DFT results

Formula  Space group  System  Functional  Remark  Energy of substitution [eV]
Ta3Zn2N  P4132  P at the N position, 1 in every 4 substituted  HSE06  doubtful: it includes the strain energy of another functional's geometry  2.18
SrSiO3  Pm-3m  H substituting for O, 1 in 24  HSE06  -  5.75
La2PdCu3As4  C222  Li at the Cu position (4-fold site), 1 in every 9 substituted  PBEsol  -  -0.99
Ba2Ca2SbBiS  I4mm  N at the S position, 1 in every 5 substituted  SevenNet-l3i5 (machine-learned potential)  -  1.59
Ca2ScBiO6  P21/c  Sn at the Bi position, 1 in every 4 substituted  OFR2  doubtful: it includes the strain energy of another functional's geometry  -0.72
chalcopyrite CuBS2  -  Ga at the B position, 1 in every 10 substituted  r2SCAN+D3(BJ)  -  -0.52
Sr3NBi  P63/mmc  S at the N position, 1 in every 6 substituted  PBEsol  doubtful  -1.24
Y8Te  P-62m  Bi substituting for Y (12-fold site), 1 in 24  PBEsol  -  -0.73